magnesium silicon arsenide in No. 166 / PBE / enthalpy of formation: -0.10 eV per atom
ZrHf3O8 in I-42d / PBE / enthalpy of formation: -3.52 eV per atom
Hg2AsF in R3m / PET-MAD-S 1.6 (machine-learned potential) / enthalpy of formation: -0.45 eV per atom
In5B2Sb7 in No. 160 / PBE / enthalpy of formation: 0.25 eV per atom
GeSi5N8 in I-4 / rev-vdW-DF2 / enthalpy of formation: -0.95 eV per atom
Gd-Co-Ni compound Gd3CoNi in No. 12 / PBE+U / enthalpy of formation: -0.22 eV per atom
TiSnS2Se2, freestanding sheet / PBEsol / enthalpy of formation: -0.74 eV per atom
ordered Ba0.5Sr0.5ZrO3 in No. 38 / r²SCAN (remark: doubtful: it includes the strain energy of another functional's geometry) / enthalpy of formation: -3.62 eV per atom
W2MoReS8 in P-6m2 / LDA (remark: doubtful: it includes the strain energy of another functional's geometry) / enthalpy of formation: -0.94 eV per atom
ZrTa5N6 in C2/m / PBEsol / enthalpy of formation: -1.22 eV per atom
MgZr2O5 in Cmcm / MACE-MPA-0 (machine-learned potential) / enthalpy of formation: -3.32 eV per atom
lead zirconium titanium oxide (Pb3ZrTi2O9) in No. 65 / LAK (remark: doubtful: it includes the strain energy of another functional's geometry) / enthalpy of formation: -2.69 eV per atom
lanthanum cobalt manganese silicide (LaCoMnSi2) in No. 119 / SevenNet-0 (machine-learned potential) / enthalpy of formation: -0.66 eV per atom
cubic boron phosphide / SevenNet-l3i5 (machine-learned potential) / enthalpy of formation: -0.42 eV per atom; vs experiment: formation enthalpy -27.6 kcal/mol (cubic, 298 K)
Ni4CdGe in P-6m2 / LAK (remark: doubtful: it includes the strain energy of another functional's geometry) / enthalpy of formation: 0.16 eV per atom
CoSi in P63/mmc / MACE-MPA-0 (machine-learned potential) / enthalpy of formation: 0.06 eV per atom; vs experiment: CoSi (P213): formation enthalpy -100 kJ/mol (298 K)
LuNbO4 in P-4m2 / MACE-MPA-0+D3(BJ) (machine-learned potential) / enthalpy of formation: -3.19 eV per atom
Ca6As3Br2Cl in No. 157 / LAK (remark: doubtful: it includes the strain energy of another functional's geometry) / enthalpy of formation: -1.77 eV per atom
Mg4NSbCl2 in No. 119 / PBEsol / enthalpy of formation: -0.86 eV per atom
rubidium palladium sulfide (Rb2Pd3S4) in No. 70 / MACE-MPA-0 (machine-learned potential) / enthalpy of formation: -0.74 eV per atom
Cd3B2Sn3C2 in P-6m2 / PET-MAD-S 1.6 (machine-learned potential) / enthalpy of formation: 0.92 eV per atom
gallium scandium hydride (GaSc2H9) in No. 164 / PBE / enthalpy of formation: -0.01 eV per atom
cesium copper aluminum chloride (Cs2CuAlCl6) in No. 225 / PET-OMAD-S (machine-learned potential) / enthalpy of formation: -1.53 eV per atom
BiSbSe3 in No. 62 / PBEsol+D3(BJ)-ATM (remark: doubtful: it includes the strain energy of another functional's geometry) / enthalpy of formation: -0.30 eV per atom